Calculated properties

SevenNet-0 (machine-learned potential) gives CeIrSi3 (space group I4mm) a lowest zone-centre optic mode frequency (negative when imaginary) of 71.41 1/cm.
HSE12s+SOC predicts that SrCu2Te2 (space group I4/mmm) (uniaxial strain ∥ [100]: +2.4%) has a lowest zone-centre optic mode frequency (negative when imaginary) of 45.69 1/cm.
LDA gives ε-indium(II) selenide (uniaxial strain ∥ [0001]: +0.8%) a lowest zone-centre optic mode frequency (negative when imaginary) of 16.61 1/cm.
HSE06 gives PtAg3 (space group Pm-3m) (uniaxial strain ∥ [001]: +1%) a lowest zone-centre optic mode frequency (negative when imaginary) of 109.2 1/cm.